Simulation summary

moly disilicide (MoSi2) (space group I4/mmm, No. 139), cleavage through a sheet of Sn on Si sites in the (001) plane, C11b structure, 2.44 Sn per nm² or 1 per 4 primitive cells of the plane, neutral cell, cut between atomic planes 1.33 Å apart, with Si outermost on both sides, with Sn on the relaxed surface after cleaving | DFT (r2SCAN) | WF (of the face with Sn): 4.46 eV
titanium(III) nitride (TiN) (space group Fm-3m, No. 225), (5 5 3) facet, unreconstructed, vicinal to Ti-ended (111), lowest-energy edge termination in PBEsol at midway chemical potentials, whose least coordinated atom is Ti with 3 neighbours, with 0.67 more N atoms per period than the crystal and its terraces would have | LDA on rescaled PBEsol geometries (remark: not checked against measurements) | WF: 4.41 eV; vs expt.: TiN (Fm-3m): work function 4.7 eV
cobalt metal (Co) (space group P63/mmc, No. 194), (40-41) facet, unreconstructed, terrace ending in a close pair of planes, vicinal to (10-10), lowest-energy edge termination in PBEsol, whose least coordinated atom is Co with 8 neighbours | RPBE on rescaled PBEsol geometries (remark: not checked against measurements) | WF: 4.52 eV; vs expt.: Co (hcp, P63/mmc): work function 5 eV
Cu (space group Fm-3m), cleavage through a sheet of Ru on Cu sites in the (100) plane, 3.92 Ru per nm² or 1 per 4 primitive cells of the plane, neutral cell, cut between atomic planes 1.79 Å apart, with Ru on the relaxed surface after cleaving | DFT (r2SCAN) | WF (of the face with Ru): 4.73 eV
titanium (Ti) (space group P63/mmc, No. 194), (1 1 -2 11) surface, unreconstructed, vicinal to (0001) | r2SCAN+rVV10 on rescaled PBEsol geometries (remark: not checked against measurements; run without spin, though a magnetic state lies lower) | WF: 3.91 eV